First-principles data

Ga2Te5 (Cc, monoclinic)
functional: r2SCAN+rVV10 and r2SCAN
remark: signs depend on the cell's orientation
piezoelectric modulus d11: 1.2 pC/N
piezoelectric modulus d12: -0.1 pC/N
piezoelectric modulus d13: -0.3 pC/N
piezoelectric modulus d15: -173 pC/N
piezoelectric modulus d24: -6.2 pC/N
piezoelectric modulus d26: 0.0 pC/N

CsInO2 (I-42d)
functional: r2SCAN
remark: has imaginary modes; without LO-TO splitting
highest phonon wavenumber at q = 0 (without LO–TO splitting): 683 cm⁻¹